- GeC3O8 (C2), Sb substituting for C (site 2 of 2), 1 in 6: DFT-r2SCAN (remark: doubtful: it includes the strain energy of another functional's geometry) substitution energy -0.7 eV
- CaPtSi₃ (I4mm), Ba_Ca, site fraction 1/5: PET-OMat-S (machine-learned potential) substitution energy 0.4 eV
- Au3CuIn2 (P4mm), Hg substituting for Au (next to 1 Au, 4 Cu and 5 In), 1 in 12: DFT-r2SCAN substitution energy 0.6 eV
- 3C-SiC (F-43m), B substituting for C, 1 in 16: DFT-PBEsol substitution energy 2.2 eV
- GeSSe (C2), Ga_Ge, site fraction 1/12: PW91 (remark: doubtful: it includes the strain energy of another functional's geometry) substitution energy 0.0 eV
- ScAl₂Ga₃As₆ (P31m), Mg_Al, site fraction 1/6: MACE-MPA-0 (machine-learned potential) substitution energy 0.3 eV
- AgHf₂Sb₃ (P4̄m2), Nb_Hf, site fraction 1/8: DFT-PBEsol substitution energy 0.7 eV
- zinc-blende GeC (F-43m), Al substituting for Ge, 1 in 16: PET-OMat-S (machine-learned potential) substitution energy -0.2 eV
- WTi₅C₆ (P1̄), Cl_C (next to 4 Ti and 2 W), site fraction 1/18: DFT (LDA) substitution energy 1.0 eV
- HfZrTi₂S₈ (Pm), Ta_Ti (site 1 of 2), site fraction 1/4: DFT-r2SCAN (remark: doubtful: it includes the strain energy of another functional's geometry) substitution energy 1.1 eV
- BaSiN₂ (P2₁/c), C_N (4-fold site), site fraction 1/16: RPBE (remark: doubtful: it includes the strain energy of another functional's geometry) substitution energy 3.4 eV
- Hf₂TiCN₂ (P3m1), Si_C, site fraction 1/4: DFT-PBEsol substitution energy 3.6 eV